TaPd12In3 (Cmmm), (110) surface by r²SCAN -> vacuum work function 4.3 eV
V3B4 (015) (Immm) by r²SCAN -> vacuum work function 4.7 eV
V3Rh2 (001) (I4/mmm) by r²SCAN -> vacuum work function 4.3 eV
MnCuGa (P63/mmc), (0001) surface by r²SCAN -> vacuum work function 3.7 eV
Pr3SiS2 (Immm), (105) surface by r2SCAN+rVV10 -> vacuum work function 2.9 eV
Nb3Mo2Ru (001) (P4/mmm) by r²SCAN -> vacuum work function 3.3 eV
Gd3InSi (221) (Cmmm) by r²SCAN -> vacuum work function 3.6 eV
SrAcIn (11-24) (P63/mmc) by r²SCAN -> vacuum work function 2.8 eV
LaVGe3 (10-10) (P63/mmc) by r2SCAN+rVV10 -> vacuum work function 3.9 eV
Heusler ScCu2In (211) by r²SCAN -> vacuum work function 3.9 eV
L12 ZrAl3 (221) by r²SCAN -> vacuum work function 4.1 eV [lab value: ZrAl3 (phase not stated): work function = 3.31 eV (1400 K, approximate)]
RuSn (221) (Pm-3m) by r²SCAN -> vacuum work function 4.5 eV
Ni2TaGa (Fm-3m), (211) surface, no spin by r²SCAN -> vacuum work function 4.4 eV
V2CrRe (Fm-3m), (211) surface by r²SCAN -> vacuum work function 4.1 eV
BaCu4P2 (0001) (R-3m) by r²SCAN -> vacuum work function 4.0 eV
HfZr2C2 (013) (Fddd) by r²SCAN -> vacuum work function 3.4 eV
ZnAl2 (P-3m1), (10-10) surface by r²SCAN -> vacuum work function 4.3 eV
Y2OsC2 (010) (Pnma) by r2SCAN+rVV10 -> vacuum work function 3.5 eV
Nb4CoSi (221) (P4/mcc), NM calculation by PBEsol -> vacuum work function 4.2 eV
LaNi3Cu2 (21-30) (P6/mmm), NM calculation by PBEsol -> vacuum work function 3.6 eV
Mg3CuAu4 (P4/mmm), (103) surface by r²SCAN -> vacuum work function 4.2 eV
Y6FeSb2 (P-62m), (10-10) surface by r²SCAN -> vacuum work function 3.1 eV
Hf2Ti3C4 (101) (C2/m) by r²SCAN -> vacuum work function 3.6 eV
Hf2Te3 (10-11) (R-3) by r2SCAN+rVV10 -> vacuum work function 4.1 eV
TbZnGe (11-28) (P63/mmc) by r²SCAN -> vacuum work function 3.9 eV
Sc4Te4Se (101) (C2/m) by r2SCAN+rVV10 -> vacuum work function 3.9 eV
Pd3Bi2As (310) (Cmc21) by r²SCAN -> vacuum work function 4.4 eV
Nb6InBi (321) (Pm-3) by r²SCAN -> vacuum work function 3.8 eV
ZrTaN (P4/nmm), (110) surface by PBEsol -> vacuum work function 3.9 eV
Sc6Pt5Ag (Immm), (323) surface by r²SCAN -> vacuum work function 3.4 eV
Zr2V3Si4 (P21/c), (30-2) surface by r²SCAN -> vacuum work function 4.0 eV
Nb2Mo (001) (I4/mmm) by r²SCAN -> vacuum work function 3.8 eV